We ran RPBE//r²SCAN+rVV10 on the etch step (*N)3SiF + H2O(g) → (*N)2SiF(OH) + *NH (H2O breaking the Si-N back bond) on amorphous Si3N4 with 4.3 NH2 and 4.3 NH per nm² (at the Si that starts bonded to F at 1.61, N at 1.74, N at 1.74 and N at 1.75 Å, whose 1.74 Å bond breaks, 1.16 nm² cell) (remark: r2SCAN+rVV10 missed its lab check on barriers; a lower path may exist; its edge-sharing tetrahedra may be unusually reactive; one patch of a glass that a learned potential made; one site of one small amorphous model; the surface is metastable, as it has a lower form) and found that its activation energy from the adsorbed state is 2.30 eV, its energy of the transition state with respect to the infinitely separated reactants is 2.12 eV and its backward barrier is 2.17 eV. We ran rev-vdW-DF2//r²SCAN+rVV10 on the reaction O-H* + Ru(EtCp)2 → O-Ru(EtCp)* + EtCpH (Ru(EtCp)2 = bis(ethylcyclopentadienyl)ruthenium) on a-TiO2 (4.1 OH/nm²) (1.46 nm² cell) (remark: r2SCAN+rVV10 missed its lab check on barriers; one patch of a glass that a learned potential made) and found that its activation barrier from the adsorbed state is 1.55 eV and its energy of the transition state with respect to the separated reactants is 0.45 eV. We ran rev-vdW-DF2//r²SCAN+rVV10 on the reaction C4H9S* → C4H8 + S* + H* at a full inhibitor layer of butanethiol (bound by BuSH + OH* → C4H9S* + H2O; 3.1 per nm²) on amorphous Ta2O5 with 4.7 OH per nm² (1.27 nm² cell) (remark: r2SCAN+rVV10 missed its lab check on layers' densities and losses; one patch of a glass that a learned potential made; the slab has a lower form) and found that its activation energy is 1.82 eV, its reaction energy with products adsorbed is 1.40 eV, its overall reaction energy to the desorbed, non-interacting products is 1.89 eV and its desorption energy of the gaseous by-product is 0.49 eV. We ran RPBE//r²SCAN+rVV10 on the reaction O-H* + ZrCp(NMe2)3 → O-Zr(C5H5)(NMe2)2* + HNMe2 (first ligand exchange) on α-cristobalite SiO2(101) with 4.9 Q3 silanols (single Si-OH) per nm² (1.63 nm² cell) (remark: r2SCAN+rVV10 missed its lab check on barriers; a barrierless path may exist; a higher saddle may lie on the way; the saddle covers only a later part of the step) and found that its activation barrier from the start of the path is 0.51 eV, its E_TS − E(separated reactants) is 0.62 eV, its backward barrier from the adsorbed products is -0.13 eV and its overall energy barrier including desorption (largest rise from any state to a later one) is 0.74 eV. We ran HSE06-D3(BJ)//r²SCAN+rVV10 on the reaction Cl* + H* → HCl(g) (recombinative desorption) at the two atoms of one dimer (Si-Cl and Ge-H) on H-terminated Si0.5Ge0.5(001)-(2×1) apart from the reaction site, pseudomorphically strained to Si (−2.0%) (2.36 nm² cell) (remark: r2SCAN+rVV10 missed its lab check on barriers; no saddle was found; one random arrangement of the alloy) and found that its activation barrier is 2.59 eV. When the reaction Zr(NMe2)4 → C8H23N4Zr* + H* (by C-H scission, on the surface's metal atoms; Zr(NMe2)4 = tetrakis(dimethylamido)zirconium) at a full inhibitor layer of acetic acid (bound by AcOH → C2H3O2* + ½ H2; 5.6 per nm²) on TiN(100) (clean surface) (1.78 nm² cell) is calculated with rev-vdW-DF2//r²SCAN+rVV10 (remark: not checked against measurements; from a constrained structure, not a true saddle; its electronic state is in doubt), the activation barrier from the adsorbed state is 3.08 eV. When the reaction Cl* + Si2H6 → H* + SiH2(SiH3)Cl on Si(100)-2×1:Cl, with a single Cl on every dimer atom (1.18 nm² cell) is calculated with r²SCAN+rVV10 (remark: this method missed its lab check on barriers; a lower, reacted state exists), the activation barrier from the adsorbed state is 1.58 eV. When the reaction N-H* + AlEt3 → N-AlEt2* + C2H6 (first ligand exchange) on AlN(10-10) passivated with NH2 on Al and H on N, one on each top-layer atom (0.93 nm² cell) is calculated with ωB97M-V//r²SCAN+rVV10 (remark: r2SCAN+rVV10 missed its lab check on barriers), the activation energy from the adsorbed state is 1.20 eV, the E_TS − E(separated reactants) is -0.46 eV and the backward barrier from the adsorbed products is 2.20 eV. When the reaction C5H13O2Si* + H2O → C5H14O3Si + H* at a full inhibitor layer of trimethoxy(propyl)silane (bound by Si(nPr)(OMe)3 → SiC5H13O2* + CH2O* + ½ H2; 2.0 per nm²) on clean molybdenum (110) surface (1.54 nm² cell) is calculated with r²SCAN+rVV10 (remark: this method missed its lab check on layers' densities and losses; a higher saddle may lie on the way; a lower path may exist), the activation barrier from the adsorbed state is 2.12 eV and the energy of the transition state with respect to the separated reactants is 1.52 eV. When the reaction HfCl4 → HfCl3* + Cl* (dissociative adsorption) on clean (-111) facet of monoclinic ZrO2 (1.33 nm² cell) is calculated with RPBE//r²SCAN+rVV10 (remark: r2SCAN+rVV10 missed its lab check on barriers; a lower path may exist), the activation energy from the adsorbed state is 0.59 eV, the E_TS − E(separated reactants) is -0.42 eV and the reverse activation barrier E_a(rev) is 0.47 eV. We ran ωB97M-V//r²SCAN+rVV10 on the reaction NH3(g) → NH2* + H* (dissociative adsorption) at two neighbouring top atoms (bare Si and bare Si) on otherwise H-covered 4H-SiC(0001) (0.98 nm² cell) (remark: r2SCAN+rVV10 missed its lab check on barriers; a spin crossing wasn't calculated) and found that its activation energy from the adsorbed state is 0.22 eV and its reverse activation barrier E_a(rev) is 2.22 eV. We ran RPBE//r²SCAN+rVV10 on the reaction O-H* + HfCl4 → O-HfCl3* + HCl (first ligand exchange) on hydroxylated m-HfO2(001) with 7.6 bridging OH groups per nm² (1.06 nm² cell) (remark: r2SCAN+rVV10 missed its lab check on barriers; a higher saddle may lie on the way; a lower path may exist; the saddle covers only a later part of the step) and found that its activation energy from the adsorbed state is 1.62 eV, its E_TS − E(separated reactants) is 1.09 eV and its backward barrier from the adsorbed products is 0.74 eV. We ran RPBE//r²SCAN+rVV10 on the reaction SiH2Cl2(g) → SiHCl2* + H* (dissociative adsorption) at the two atoms of one dimer (bare Si and bare Si) on adsorbate-free Si(001)-(2×1) with one As atom immediately below the reaction site (2.36 nm² cell) (remark: r2SCAN+rVV10 missed its lab check on barriers) and found that its activation energy from the adsorbed state is 0.34 eV, its E_TS − E(separated reactants) is 0.50 eV, its reverse activation barrier E_a(rev) is 1.90 eV and its ΔE‡_overall, largest rise from any state to a subsequent one is 0.50 eV. We ran HSE06-D3(BJ)//r²SCAN+rVV10 on the reaction Ge-H* + BCl3 → Ge-BCl2* + HCl (ligand exchange on a hydrogen-ended surface) on Ge(100)-(2×1)-H with singly H-terminated dimer atoms (1.28 nm² cell) (remark: not checked against measurements) and found that its activation energy from the adsorbed state is 1.39 eV, its E_TS − E(separated reactants) is 0.97 eV, its backward barrier from the adsorbed products is 0.83 eV and its overall energy barrier including desorption (largest rise from any state to a later one) is 1.39 eV. When the etch step *Ir + *OH + HF(g) → *Ir-F + H2O(g) (HF turning OH into H2O; once the site has reacted with 1 HF) on Ir(111), with a quarter layer of O in fcc hollows (2×2) (1.02 nm² cell) is calculated with r²SCAN+rVV10 (remark: not checked against measurements; no saddle was found), the activation barrier relative to the initial state is 0.00 eV and the overall barrier including desorption (largest rise from any state to a later one) is 1.46 eV. We ran r²SCAN+rVV10 on the reaction Ru(EtCp)2 → Ru(EtCp)* + EtCp* (Ru(EtCp)2 = bis(ethylcyclopentadienyl)ruthenium) on bare Co(0001) (0.84 nm² cell) (remark: this method missed its lab check on barriers; a higher saddle may lie on the way; a lower, reacted state exists; crowded by its periodic images) and found that its activation barrier from the adsorbed state is 0.69 eV. We ran RPBE//r²SCAN+rVV10 on the reaction BH3(g) → BH2* + H* (dissociative adsorption) at the two atoms of one dimer (bare Si and bare Si) on clean Si(001)-2×1 with one Sb atom at the nearest top-layer site of the same type, not bonded to the site (2.36 nm² cell) (remark: r2SCAN+rVV10 missed its lab check on barriers) and found that its activation energy from the adsorbed state is 0.07 eV, its E_TS − E(separated reactants) is -1.60 eV and its reverse activation barrier E_a(rev) is 0.06 eV. We ran PBE0-D3(BJ) on r²SCAN+rVV10 geometries on the reaction Al-O + NH3 → Al-NH2 + H-O of one molecule with one Al-O bond in HfAl2O5 in the amorphous state (at one 1.8 Å bond picked for a low transition state, with the attacked Al bonded to 4 O, and the leaving O to 3 Al at angles of 120° and 131° to the bond) (remark: barely checked against measurements; a learned potential made the glass; other bonds change too; probably about 0.2 eV too low, to judge by coupled cluster on molecules; the search is unsure in glasses with a metal; includes the molecule's move from another atom, where it may react more easily) and found that its E_a (from the molecule's lowest state next to the bond) is 0.35 eV. When the reaction C2F3O2* → CF3* + CO2 at a full inhibitor layer of CF3COOH (bound by CF3COOH → C2O2F3* + ½ H2; 6.3 per nm²) on clean ruthenium (0001) surface (1.57 nm² cell) is calculated with rev-vdW-DF2//r²SCAN+rVV10 (remark: r2SCAN+rVV10 missed its lab check on layers' densities and losses; other bonds change too), the activation energy is 2.02 eV and the overall reaction energy to the desorbed, non-interacting products is -0.11 eV. We ran r²SCAN+rVV10 on the reaction Ru(dmbd)(CO)3 → Ru(dmbd)(CO)2* + CO* (dissociative adsorption; dmbd = 2,3-dimethylbutadiene) on Pt(111), with a quarter layer of O in fcc hollows (2×2) (1.07 nm² cell) (remark: this method missed its lab check on barriers; a barrierless path may exist) and found that its activation energy from the adsorbed state is 0.24 eV, its E_TS − E(separated reactants) is -1.48 eV, its reverse activation barrier E_a(rev) is 0.93 eV and its ΔE‡_overall, largest rise from any state to a subsequent one is 0.24 eV. We ran rev-vdW-DF2//r²SCAN+rVV10 on the ligand transfer F* + AlCl(CH3)2 → Cl* + AlF(CH3)2, which hands Cl to a top Al atom (originally bonded to 2 O and 2 F) on non-crystalline Al2O3 with 7.2 F atoms per square nanometre (1.11 nm² cell) (remark: r2SCAN+rVV10 missed its lab check on barriers; a higher saddle may lie on the way; one patch of a glass that a learned potential made; the surface is metastable, as it has a lower form) and found that its activation energy from the adsorbed state is 0.73 eV, its E_TS − E_separated reactants is -0.98 eV, its backward barrier from the adsorbed product state is 0.05 eV and its overall barrier including desorption (largest rise from any state to a later one) is 1.71 eV.